DFT results

* pristine (0001) facet of α-phase Al2O3, surface Al atom (bonded to 3 O, and to Cl of the adsorbate; 0.3 Å above the adsorbate-free surface's top heavy atom; one of 3 alike) beside intact adsorbed TaCl5, 0.73 nm⁻² coverage: r²SCAN+rVV10 shortest bond length Al-O 1.70 Å, longest bond length Al-O 1.80 Å, bond length Al-Cl (to the adsorbate) 2.23 Å